α-cristobalite SiO2(101) with 4.9 single silanols per nm², loss peak (mostly the O-H stretch of weakly hydrogen-bonded OH bonded to Si) in the infrared difference spectrum (after less before, reacting groups only, field normal to the surface, 20 cm-1 line width) of the step In-O-H* + HfCl4 → In-O-HfCl3* + HCl (earlier: InMe3 binds at O-H and loses Me as CH4, then H2O replaces the grafted group's Me with OH, releasing CH4 (twice)), 1.6 nm² cell / r2SCAN+rVV10 (remark: not checked against measurements; the product may have lower forms) / IR intensity loss per cell (equivalent single line of the same peak height) 16 km/mol